## Bi2S2Se [Immm]
PBEsol results
formation energy from the elements: -0.3 eV atom⁻¹

## InBi2Se4 [Pbam]
SG4 results
formation energy from the elements: -0.3 eV atom⁻¹

## Mg3RhAl3Si2 [P-62m]
OFR2 results
remark: doubtful: it includes the strain energy of another functional's geometry
formation energy from the elements: -0.3 eV atom⁻¹

## K2S3SeSrZn2 [Cm]
r2SCAN results
formation energy from the elements: -1.4 eV atom⁻¹

## Al2Nb2Ti3 [R-3m]
LDA results
formation energy from the elements: -0.2 eV atom⁻¹

## NiPd3Cu8Si4 [Immm]
PET-OMat-S (machine-learned potential) results
formation energy from the elements: -0.2 eV atom⁻¹

## Ni4PtZr [F-43m]
LDA results
formation energy from the elements: -0.5 eV atom⁻¹

## Hf2TaNi [P4/mmm]
rev-vdW-DF2 results
remark: doubtful: it includes the strain energy of another functional's geometry
formation energy from the elements: -0.2 eV atom⁻¹

## Bi4In5Sn2 [P2/m]
HSE06 results
remark: doubtful: it includes the strain energy of another functional's geometry
formation energy from the elements: 0.1 eV atom⁻¹

## HfSe5 [Cmcm]
SevenNet-l3i5+D3(BJ) (machine-learned potential) results
formation energy from the elements: -0.6 eV atom⁻¹

## Al2CNTa4 [P-3m1]
PBEsol results
formation energy from the elements: -0.7 eV atom⁻¹

## CrIn2Se2S2 [Imma]
r2SCAN results
formation energy from the elements: -0.8 eV atom⁻¹

## BBe2H3O5 [P1], ultrathin sheet, 1L
r²SCAN+D3(BJ) results
formation energy from the elements: -1.9 eV atom⁻¹

## As6MoNb3 [Cm]
PBEsol results
formation energy from the elements: -0.4 eV atom⁻¹

## RhIn4 [P4/mmm]
r²SCAN+rVV10 results
remark: doubtful: it includes the strain energy of another functional's geometry
formation energy from the elements: -0.2 eV atom⁻¹

## As2BiLi12P [Imm2]
vdW-DF results
formation energy from the elements: -0.7 eV atom⁻¹